First-principles data

r2SCAN+rVV10 run on monoclinic RbGa3S5 [#14] finished: E_f = -1.03 eV atom⁻¹
r2SCAN+rVV10 run on PbNdInCl6 [P-31c] finished: E_f = -1.84 eV atom⁻¹
r²SCAN run on monoclinic RhRuS4 [#14] finished: E_f = -0.58 eV atom⁻¹
r²SCAN run on orthorhombic Y4SnCBi [#63] finished: E_f = -0.84 eV atom⁻¹
r2SCAN+rVV10 run on LaTaS4 [I41/amd] finished: E_f = -1.63 eV atom⁻¹
r²SCAN run on hexagonal BaMgGa [#189] finished: E_f = -0.30 eV atom⁻¹
r²SCAN run on tetragonal CuSn2 [#140] finished: E_f = 0.16 eV atom⁻¹
r2SCAN+rVV10 run on monoclinic Ce2ScI6 [#12] finished: E_f = -1.45 eV atom⁻¹